Computed values

| Compound | Symmetry | Case | Theory | Result |
|---|---|---|---|---|
| PtCo2Fe3 | P-3m1 | - | r²SCAN | volume 12 A^3/atom |
| Al2PAs | R3m | -1.5% biaxial strain in the (0001) plane | PBE | lattice parameter along the a axis 3.912 Å; unit-cell edge length c 19.61 Å; theoretical density 3.064 g/cm³; average nearest-neighbor distance 2.397 Å; distance from arsenic to the closest atom in its first coordination shell 2.431 Å; longest As–neighbour distance in the first coordination sphere 2.474 Å |
| Ti2WNbO8 | P2/m | - | PBEsol | E_form -2.7 eV per atom |
| Fe2In2CSe | P4mm | under biaxial strain of +0.8% in the (001) plane | LDA | density of electronic states g(E) within roughly 0.2 eV on either side of the Fermi level 0.534 states/eV per atom |